Within transition-state theory on optB88-vdW//r²SCAN+rVV10, (ethylcyclopentadienyl)(pyrrolyl)ruthenium adsorbed on a full inhibitor layer of acetic acid (bound by AcOH + OH* → C2H3O2* + H2O; 3.4 per nm²) on amorphous SiO2 film surface with an areal OH density of 4.1/nm² (1.45 nm² cell) (remark: not checked against measurements; one patch of a glass that a learned potential made; the slab has a lower form; with estimated vibrations) is found to have a molecular desorption activation energy from the local Arrhenius slope at 250 °C of 0.86 eV, a log10 k_des (k_des in s⁻¹) for desorption of the intact molecule at 150 °C of 7.7, a log10 k_des (k_des in s⁻¹) for desorption of the intact molecule at 250 °C of 9.7 and a log10 k_des (k_des in s⁻¹) for desorption of the intact molecule at 350 °C of 11.0.